monoclinic ordered Sn0.5Ge2.5N4 [Pm, No. 6] / HSE06 / B_0 181 GPa
rhombohedral PdPt4 [R-3m, No. 166] / r2SCAN / formation enthalpy -0.02 eV per atom
orthorhombic CN3TaZr3 [Pmm2, No. 25] / PBEsol / Voigt–Reuss–Hill shear modulus 172.8 GPa / E_Hill 429.9 GPa / isotropic Poisson ratio (VRH) 0.244 / longitudinal wave speed c_L in a polycrystal 7.496 km/s / transverse elastic wave velocity in the polycrystal 4.360 km/s / elastic Debye temperature θ_D 635.9 K
rhombohedral K2O8PbSe2 [R-3m, No. 166] / PBEsol / V/N 15.2 A^3/atom
monoclinic O4TeZn [P2/c, No. 13], external pressure of 8 GPa / PBEsol / wavenumber of the lowest-lying optical phonon at the Brillouin zone centre (negative if imaginary) 130.7 cm⁻¹
orthorhombic ordered GaP0.2As0.4Sb0.4 [Imm2, No. 44] / PET-OMat-S (machine-learned potential) / V/N 25.5 A^3/atom
Sr3CaAu4P4 [C2/m] / PBEsol / Voigt–Reuss–Hill shear modulus 39.07 GPa / E_Hill 99.40 GPa / largest normal-mode wavenumber at the simulation cell's Brillouin-zone center 314.6 cm⁻¹ / alloy formation enthalpy from the P63/mmc parent compounds SrAuP and CaAuP 4.469 meV per atom / isotropic Poisson ratio (VRH) 0.272 / longitudinal wave speed c_L in a polycrystal 4.032 km/s
trigonal AsBiO6Sr [P312, No. 149] / PBEsol / average ε_∞ 4.219 / isotropically averaged refractive index n(λ → ∞) 2.054 / optical birefringence (extraordinary minus ordinary) -0.367
rhombohedral ordered In0.2Al0.8P0.8Sb0.2 [R3m, No. 160] / GAM / electron effective mass m* 0.42 m₀
GeSiS2Se2 [C2] / PBEsol / wavenumber of the lowest-lying optical phonon at the Brillouin zone centre (negative if imaginary) 57.11 cm⁻¹ / average ε_∞ 6.700 / average κ_L at room temperature 3.958 W/m·K / average lattice thermal conductivity of the isotopically pure crystal at room temperature 4.059 W/m·K / isotropically averaged refractive index n(λ → ∞) 2.588
Nb4C3N [P4/mmm] / HSE12 / electronic density of states near the Fermi level (within about 0.2 eV) 0.306 states/eV per atom
rhombohedral AuCs3K2Sb2 [R-3m, No. 166], +1.2% (0001) biaxial strain / PBEsol / computed lowest direct band-gap energy E_dir 1.418 eV
monoclinic Ag2HgSe3SnTe [Cm, No. 8] / HSE06 (remark: doubtful: the gap is so narrow that the bands may be inverted) / electron effective mass m* 0.04 m₀
TiCu [Pmma] / LDA / magnetic moment per atom 0.11 μ_B/atom
rhombohedral Co3GeIrSi3 [R3, No. 146] / HSE06 (remark: doubtful: it includes the strain energy of another functional's geometry) / formation enthalpy -0.34 eV per atom
monoclinic Ga3GeMg6Si2 [C2, No. 5] / BEEF-vdW / formation enthalpy -0.09 eV per atom
cubic GaNiPdTi [F-43m, No. 216] / BLYP / electronic density of states near the Fermi level (within about 0.2 eV) 0.844 states/eV per atom / average v_F 2.852 10⁵ m/s
tetragonal Nb2Pd [I4/mcm, No. 140], -0.8% (001) biaxial strain / MACE-MPA-0 (machine-learned potential) / V/N 17.4 A^3/atom
cubic CdInPdRu [F-43m, No. 216], at the lattice parameters of MgRuPdIn / r2SCAN / electronic density of states near the Fermi level (within about 0.2 eV) 0.405 states/eV per atom / average v_F 5.418 10⁵ m/s
RhAl [P4/mmm] / r2SCAN / electronic density of states near the Fermi level (within about 0.4 eV) 0.326 states/eV per atom / Voigt–Reuss–Hill shear modulus 106.0 GPa / E_Hill 273.2 GPa / largest normal-mode wavenumber at the simulation cell's Brillouin-zone center 341.0 cm⁻¹ / isotropic Poisson ratio (VRH) 0.289 / longitudinal wave speed c_L in a polycrystal 6.613 km/s
rhombohedral In4Pt3 [R-3m, No. 166] / HSE06 / computed electronic band gap 0.00 eV
trigonal Al3CoRu2 [P-3m1, No. 164] / rSCAN / V/N 12.6 A^3/atom
trigonal N5Nb2VZr2 [P3m1, No. 156] / MS-PBEl / V/N 11.0 A^3/atom
monoclinic Nb4V [C2/m, No. 12] / WC / electronic density of states near the Fermi level (within about 0.2 eV) 1.575 states/eV per atom